Calculations on a neutral V_{S} center (next to 2 La, 1 Na and 3 Sr) in monoclinic La1 Na1 S4 Sr2 (No. 10) (32-atom simulation cell) with r2SCAN yield a mean outward shift of the defect site's first shell of neighbours of 0.007 Å and a largest shift of a host atom of 0.037 Å. With r2SCAN, we obtain for a neutral V_{Ge} center (next to 4 Si) in monoclinic C3 Ge3 Si4 (No. 8) (30-atom simulation cell) a mean outward shift of the defect site's first shell of neighbours of -0.465 Å and a largest shift of a host atom of 1.023 Å. With r2SCAN, we obtain for a neutral Y_{Pd} center (4-fold site) in tetragonal Cu1 Ga4 Pd3 Y2 (No. 115) (30-atom simulation cell) a mean outward shift of the defect site's first shell of neighbours of 0.260 Å and a largest shift of a host atom of 0.300 Å. Calculations on a neutral Se vacancy (site 3 of 3) in Cd5Zn2S4Se3 (R3m) (42-atom cell) with HSE06 yield a mean outward shift of the defect site's first shell of neighbours of -0.497 Å and a largest shift of a host atom of 0.622 Å. With r2SCAN, we obtain for a neutral Cu-on-Sn antisite in Pd2CuSn (P4/mmm) (32-atom cell) a mean outward shift of the defect site's first shell of neighbours of -0.054 Å and a largest shift of a host atom of 0.100 Å. Calculations on a neutral V_{Sn} center (site 2 of 2) in tetragonal Bi1 Sn5 Y8 (No. 82) (28-atom simulation cell) with r2SCAN yield a mean outward shift of the defect site's first shell of neighbours of 0.023 Å and a largest shift of a host atom of 0.142 Å. With r2SCAN, we obtain for a neutral Zn vacancy (site 3 of 3) in Mg2Zn5O7 (Imm2) (28-atom cell) a mean outward shift of the defect site's first shell of neighbours of 0.199 Å and a largest shift of a host atom of 0.230 Å. With r2SCAN, we obtain for a neutral V_{Pt} center (7-fold site) in rhombohedral Ba3 Cu2 Pt7 (No. 166) (36-atom simulation cell) a mean outward shift of the defect site's first shell of neighbours of 0.046 Å and a largest shift of a host atom of 0.158 Å. With r2SCAN, we obtain for a neutral V_{Nb} center in trigonal N2 Nb1 Ta1 (No. 164) (36-atom simulation cell) a mean outward shift of the defect site's first shell of neighbours of 0.057 Å and a largest shift of a host atom of 0.155 Å. Calculations on a neutral V_{Tl} center (site 2 of 2) in rhombohedral dithallium oxide (Tl2O) (No. 166) (24-atom simulation cell) with r²SCAN+rVV10 yield a mean outward shift of the defect site's first shell of neighbours of 0.230 Å and a largest shift of a host atom of 0.230 Å. With r2SCAN, we obtain for a neutral V_{Au} center (site 3 of 4) in triclinic Al3 Au8 La3 (No. 2) (28-atom simulation cell) (remark: doubtful: the result may have an error that comes from the set-up or the analysis) a mean outward shift of the defect site's first shell of neighbours of -0.015 Å. With r2SCAN, we obtain for a neutral V_{Al} center (next to 8 Al, 2 Cu and 2 Ti) in tetragonal Ag1 Al9 Cu1 Ti1 (No. 99) (24-atom simulation cell) a mean outward shift of the defect site's first shell of neighbours of -0.048 Å and a largest shift of a host atom of 0.180 Å. With r2SCAN, we obtain for a neutral V_{Sc} center (site 2 of 2) in tetragonal Al1 Ga1 Ru4 Sc2 (No. 123) (32-atom simulation cell) a mean outward shift of the defect site's first shell of neighbours of -0.423 Å and a largest shift of a host atom of 1.777 Å. With r2SCAN, we obtain for a neutral V_{Al} center in hexagonal Al3 Au1 Rh2 Zr3 (No. 189) (27-atom simulation cell) a mean outward shift of the defect site's first shell of neighbours of -0.045 Å and a largest shift of a host atom of 0.251 Å. With r2SCAN, we obtain for a neutral Ti_{Pd} center (next to 10 Pd and 2 Ti) in cubic Pd7 Ti1 (No. 225) (32-atom simulation cell) a mean outward shift of the defect site's first shell of neighbours of -0.013 Å and a largest shift of a host atom of 0.183 Å. With r2SCAN, we obtain for a neutral Ru-on-Zn antisite in RuPdZnGa (F-43m) (32-atom cell) a mean outward shift of the defect site's first shell of neighbours of 0.010 Å and a largest shift of a host atom of 0.084 Å. With PBEsol, we obtain for a neutral Al_{Pt} center in tetragonal Al2 Co1 Mn2 Ni2 Pt1 (No. 115) (32-atom simulation cell) a mean outward shift of the defect site's first shell of neighbours of -0.010 Å and a largest shift of a host atom of 0.060 Å. With r2SCAN, we obtain for a neutral Mo vacancy (next to 1 Al, 10 Mo and 3 Ti) in TiMo6Al (C2/m) (24-atom cell) a mean outward shift of the defect site's first shell of neighbours of -0.015 Å and a largest shift of a host atom of 0.076 Å. Calculations on a neutral V_{Mo} center in hexagonal C4 Mo1 W3 (No. 187) (32-atom simulation cell) with r2SCAN yield a mean outward shift of the defect site's first shell of neighbours of 0.089 Å and a largest shift of a host atom of 0.099 Å. With HSE06, we obtain for a neutral Rb-on-Cs antisite in CsRb2MgBr5 (Immm) (36-atom cell) a mean outward shift of the defect site's first shell of neighbours of -0.025 Å and a largest shift of a host atom of 0.207 Å. Calculations on a neutral V_{Ge} center (site 1 of 2) in tetragonal As1 Ge5 La8 (No. 82) (28-atom simulation cell) with r2SCAN yield a mean outward shift of the defect site's first shell of neighbours of 0.064 Å and a largest shift of a host atom of 0.132 Å. Calculations on a neutral Mo vacancy (site 1 of 3) in Mo5RuIrAl (Pmm2) (32-atom cell) with r2SCAN yield a mean outward shift of the defect site's first shell of neighbours of -0.028 Å and a largest shift of a host atom of 0.152 Å. With r2SCAN, we obtain for a neutral Ag vacancy (site 2 of 3) in PtAg5 (P4/mmm) (24-atom cell) a mean outward shift of the defect site's first shell of neighbours of -0.021 Å and a largest shift of a host atom of 0.039 Å. Calculations on a neutral V_{Cu} center in tetragonal Cu1 Ir1 Sc2 (No. 123) (32-atom simulation cell) with r2SCAN yield a mean outward shift of the defect site's first shell of neighbours of -0.049 Å and a largest shift of a host atom of 0.061 Å.